First-principles data

Calculations on Ga on Si's site next to a vacancy of Si in diamond cubic Si [Fd-3m] (charge -1, spin 1, about C3v symmetry, nucleus: Si with 4 Si at 2.36 to 2.37 Å, 3.98 Å from the atom with the most spin, mean of 3 alike) with HSE06 hybrid DFT (remark: the isotropic part lacks core polarization) yield an A_iso(²⁹Si) of -10.3 MHz and a ²⁹Si dipolar hyperfine coupling T (A∥ = a_iso + 2T) of -1.63 MHz.